| formula | method | remark | SD over sites of E(OH beside 2 trapped e⁻) − E(hydride) at q = -1 [eV] |
|---|---|---|---|
| interstitial hydrogen in amorphous indium gallium tin oxide (In:Ga:Sn = 4:1:1) | HSE06 | a learned potential made the glass; not checked against measurements; some of its traps are shallow in r2SCAN, and may ionise in a larger cell | 0.48 |